Computed values

Formula	Symmetry	System	Functional	Remark	Result
Li2Ta2SeS3	P3m1	-	DFT (r2SCAN)	-	hole eff. mass (directional harmonic avg.) 0.577 m0
ZrSc3Fe2Pd2	I4mm	-	DFT (r2SCAN)	-	heat of formation -0.43 eV/atom
barium aluminum niobate (Ba2AlNbO6)	P4/mmm	-	r2SCAN+rVV10	-	computed minimum direct band gap 1.104 eV
Y2Sc2O	P4/mmm	-	MACE-MPA-0 (machine-learned potential)	-	second-order elastic constant C44 66.60 GPa; ν (Hill average) 0.240; polycrystalline longitudinal sound velocity 5.648 km s⁻¹; transverse acoustic velocity vT in polycrystalline form 3.302 km s⁻¹; Debye temperature from elastic wave velocities 389.7 K
K4InI3Br2	C2/m	+3% uniaxial strain parallel to [010]	DFT (PBEsol)	-	lowest optical phonon frequency at Γ (imaginary shown as negative) 12.98 cm⁻¹; average ε∞ 3.456; mean long-wavelength refractive index 1.859
Zr3In	P63/mmc	on the lattice of Ti3In	DFT (PBEsol)	-	density of states within about 0.2 eV of the Fermi energy 0.769 states/eV per atom
Y2IrGa3	Cm	-	DFT (PBEsol)	-	atomic volume 19.2 Å^3/atom
RbKNa2SeS	Imm2	-	vdW-DF2	-	computed minimum direct band gap 1.992 eV
Sc2NiAl	Pmm2	-	SCAN+rVV10	-	density of states within about 0.2 eV of the Fermi energy 0.450 states/eV per atom; mean carrier speed at the Fermi energy 3.880 10⁵ m/s
K2TiCl2I4	C2/m	-	DFT (r2SCAN)	-	average distance from the Ti site to its 2 nearest neighbors 2.308 Å
RuPt3Ni2	P3m1	-	PET-OMat-S (machine-learned potential)	without LO-TO splitting	highest optical phonon frequency at Γ 255 cm⁻¹
Ca2OsO6	P-3	-	DFT (LDA)	-	conduction-band effective mass 1.10 m0
Mg2Cd2Hg2TeS5	C2	-	HISS	-	computed minimum direct band gap 2.026 eV
BeZn3Te4	P-43m	(111)-plane biaxial strain: +1.5%	DFT (PBEsol)	-	strain energy 3.852 meV per atom; average in-plane stress (σxx + σyy)/2 (tensile > 0) 1.604 GPa
Y2Cu3Si	R-3m	-	DFT (r2SCAN)	-	computed energy band gap 0.00 eV
Ba2PdH4	I4/mmm	-	DFT (r2SCAN)	-	heat of formation -0.62 eV/atom